DFT results

(101) surface of α-cristobalite SiO$_{2}$ with a single-silanol density of 4.9 nm⁻², surface O atom (bonded to H and Si, and to Al of the adsorbate; 0.1 Å below the adsorbate-free surface's top heavy atom) beside the adsorbed product of the step O-AlMe2* + H2O → O-AlMe(OH)* + CH4 (earlier: AlMe3 monomer binds at O-H and loses Me as CH4), coverage 0.61 per nm² / r²SCAN ΔSCF on r²SCAN+rVV10 geometries (remark: its lab check passed, but had no case like this; the product may have lower forms) / O 1s XPS binding energy referred to the vacuum level of the surface before adsorption and calibrated to a single measured peak: 540.03 eV / O 1s BE shift from the substrate signal: 2.05 eV / O 1s CLS in the initial-state approximation, relative to the substrate peak: 1.71 eV / final-state relaxation term in BE(O 1s) − BE(substrate O 1s): 0.34 eV